First-principles data

compound & system & method & remark & infrared intensity per cell for polarization perpendicular to the surface [km/mol] \\
\hline
α-cristobalite SiO2(101) with 4.9 single silanols per nm² & band of the bend of OH bonded to Si (mixed with the Si-O stretch of OH bonded to Si; motion of the slab's own bonds; the higher in wavenumber of 2 such; one mode per cell) at the reacting site after the step O-HfCl3* + H2O2 → O-HfCl2(OOH)* + HCl (earlier: HfCl4 binds at O-H and loses Cl as HCl), 1.6 nm² cell & HSE06-D3(BJ) & not checked against measurements; the product may have lower forms & 3.7 \\
clean Si(001)-2×1 & band of the bend of GeH bonded to Ge and two Si (2 modes per cell) at the reacting site after the step Ge2H6(g) → Ge2H5* + H* (at the two atoms of one dimer (bare Ge and bare Ge)), 2.4 nm² cell & rev-vdW-DF2 & not checked against measurements; the product may have lower forms & 0.4 \\
Mo(110) with no preadsorbed species & band of the symmetric Mo-F stretch of F bonded to three Mo (2 modes per cell) at the reacting site before the step WF4* → WF3* + F* (earlier: WF6 dissociates at its bond to F, then the fragment gives F to the face), cell area 1.1 nm² & rev-vdW-DF2 & not checked against measurements & 4.7 \\
Ir(111), with a quarter layer of O in fcc hollows (2×2) & band of the rock of CH2 bonded to C and Ir (mixed with the skeletal bend at C bonded to three C and Ru; one mode per cell) at the reacting site after the step Ru(EtCp)2 → C14H17Ru* + H* (Ru(EtCp)2 dissociates at a C-H bond of an ethyl's CH3), cell area 1.0 nm² & r2SCAN+rVV10 & not checked against measurements; the product may have lower forms & 0.1 \\